Li8CdSn4Te3S10 (C2); r²SCAN; magnetic moment: 0.00 μ_B/atom
Tm2Hf2O7 (P1), (10-1) surface; HSE06, as a correction to r2SCAN (remark: from the mean of two faces 1.9 eV apart; a learned potential puts a cut that couldn't be used 0.32 J/m² lower; 4f levels left out); electron affinity (EA) from the HSE06 hybrid functional: 0.70 eV; E_vac − E_VBM (HSE06): 6.26 eV
Hg3ZnSe4 (I-42m); r2SCAN+rVV10; ΔEf: -0.37 eV atom⁻¹
Ag14Sb12O37 (R-3); r²SCAN; ρ_calc: 7.01 g/cm3; formation energy with respect to competing phases: 41 meV/atom
Ta6Nb2C5As4 (P2/m); r²SCAN; ΔEf: -0.58 eV atom⁻¹
Ag2HgSiSe4 (I-4); r2SCAN+rVV10; magnetic moment: 0.00 μ_B/atom
Bi4GeS7 (P21/m); a learned potential, on slabs that it relaxed and DFT didn't; weighted surface energy ⟨γ⟩ from the Wulff construction (slabs optimised with an ML potential, not with DFT): 0.36 J/m2; area fraction of the dominant facet family in the Wulff shape (MLIP-relaxed slabs, no DFT relaxation): 34 %; equilibrium morphology flatness from MLFF-optimised slabs without DFT re-optimisation: 1.42; elongation of the equilibrium crystal shape from slabs relaxed with a machine-learned potential rather than DFT: 1.16; sphericity of the equilibrium crystal shape from slabs relaxed with a machine-learning potential rather than DFT: 0.87
silicon triboride (Imma), interstitial H (H_i); r2SCAN, against HSE06's band edges; depth of the donor charge transition level from the CBM: 0.48 eV; acceptor CTL w.r.t. VBM: 1.70 eV; depth of the defect's deepest level from the nearer band edge: 0.48 eV; formation energy of H_i⁺ at the VBM relative to H2 gas: 0.33 eV
Hg4Zr11N10 (P-3m1); GGA-PBEsol; magnetic moment: 0.00 μ_B/atom
Zn2GeO4 (R-3), (21-31) surface, against: CdTe; r2SCAN+rVV10 (remark: about 0.3 eV more on a face of like energy); depth of the valence band maximum below the vacuum level in semilocal DFT: 7.39 eV; χ (semilocal DFT): 4.73 eV
germanium monoselenide (Pnma); r2SCAN+rVV10; magnetic moment: 0.00 μ_B/atom
CoRuAu2Al3 (Cmcm), spin polarisation off; r²SCAN; volume per atom: 13.9 Å^3/atom